Computed values

formula, system, functional, remark, result
zinc blende Al0.75Sc0.25N with La on 12.5% of the cation sites, "stress-free, one quasi-random Al30Sc12La6N48 cell", r²SCAN+rVV10, -, effective coordination number of Al 4.0; average length of bonds to Al 1.921 Å; effective coordination number of Sc 3.9; average length of bonds to Sc 2.085 Å; effective coordination number of La 4.0; average length of bonds to La 2.349 Å
rock salt AlN with Ca on 4.17% of the cation sites and Hf on 4.17% of the cation sites, "stress-free, one quasi-random Al44Ca2Hf2N48 cell", r²SCAN+rVV10, -, effective coordination number of Al 5.9; average length of bonds to Al 2.034 Å; effective coordination number of Hf 6.0; average length of bonds to Hf 2.134 Å; effective coordination number of Ca 6.0; average length of bonds to Ca 2.227 Å
dual cation-doped m-Hf0.5Zr0.5O2 (P21/c) with Al on 6.25% and Ga on 6.25% of cation sites and charge-compensating vacancies on 3.12% of O sites, "zero stress, one Hf14Zr14Al2Ga2O62 special quasirandom structure (SQS)", r²SCAN+rVV10, -, effective coordination number of Al 5.1; average length of bonds to Al 1.906 Å; effective coordination number of Hf 6.6; average length of bonds to Hf 2.118 Å; effective coordination number of Zr 6.4; average length of bonds to Zr 2.123 Å
zinc blende Al0.67Sc0.33N with Ti on 12.5% of the cation sites and compensating vacancies on 4.17% of the cation sites, "stress-free, one quasi-random Al24Sc16Ti6N48 cell", r²SCAN+rVV10, -, effective coordination number of Al 4.0; average length of bonds to Al 1.909 Å; effective coordination number of Sc 3.9; average length of bonds to Sc 2.078 Å; effective coordination number of Ti 3.9; average length of bonds to Ti 1.914 Å
vacancy-compensated Si-doped rocksalt AlN (Si on 18.8% and vacancies on 6.25% of all cation sites), "zero stress, one Al36Si9N48 special quasirandom structure (SQS)", r²SCAN+rVV10, -, effective coordination number of Al 5.8; average length of bonds to Al 2.004 Å; effective coordination number of Si 5.5; average length of bonds to Si 1.895 Å; effective coordination number of N 5.4; average length of bonds to N 1.979 Å
Ga-doped rocksalt Al0.67Sc0.33N with 25% of the cation sites substituted, "zero stress, one Al20Sc16Ga12N48 special quasirandom structure (SQS)", r²SCAN+rVV10, -, effective coordination number of Al 5.9; average length of bonds to Al 2.076 Å; effective coordination number of Sc 5.9; average length of bonds to Sc 2.174 Å; effective coordination number of Ga 5.8; average length of bonds to Ga 2.117 Å
zincblende AlN with 8.33% Y cation substitution, "zero stress, one Al44Y4N48 special quasirandom structure (SQS)", r²SCAN+rVV10, -, effective coordination number of Al 4.0; average length of bonds to Al 1.901 Å; effective coordination number of Y 4.0; average length of bonds to Y 2.187 Å; effective coordination number of N 3.8; average length of bonds to N 1.908 Å
"Al+Ta co-substituted ZrO2 with the tetragonal P42/nmc structure (cation-site fractions: 12.5% Al, 12.5% Ta)", "zero stress, one Zr24Al4Ta4O64 special quasirandom structure (SQS)", r²SCAN+rVV10, "the tetragonal cell is distorted, and is tetragonal only on average", effective coordination number of Al 4.6; average length of bonds to Al 1.862 Å; effective coordination number of Zr 6.3; average length of bonds to Zr 2.126 Å; effective coordination number of Ta 5.8; average length of bonds to Ta 2.001 Å